Calculated properties

At the DFT (PBEsol) level, the cadmium zinc sulfide CdZn5S6 (space group No. 146) (uniaxial [11-20] strain of +4.5%, laterally clamped) shows a calculated E_gap of 1.65 eV.

At the hybrid DFT (HSE06) level, the tantalum silver antimonide TaAg6Sb (space group No. 123) (remark: doubtful: it relaxed to a cell whose proportions differ from the given one's by over 8%) shows a calculated E_gap of 0.00 eV.